Computed values

compound & system & theory & remark & effective coordination number in cation layer 1 (counted from the surface, mean of both faces) & effective coordination number in cation layer 2 (counted from the surface, mean of both faces) & effective coordination number in cation layer 3 (counted from the surface, mean of both faces) & effective coordination number in cation layer 4 (counted from the surface, mean of both faces) \\
\hline
unsupported (-101) nanosheet comprising 8 cationic layers of m-ZrO₂ (P21/c) & at -3% biaxial strain, bare & r²SCAN+rVV10 & not checked against measurements & 5.3 & 6.9 & 6.7 & 6.8 \\